Simulation summary

We ran RPBE on W substituting for Al at the Σ5 (210)[001] symmetric tilt grain boundary in L12 Al3Sc (0.89 solute atoms per nm²) (remark: not checked against measurements) and found that its E_seg (best site, relative to the matching site in bulk Al3Sc, negative if bound) is -0.74 eV.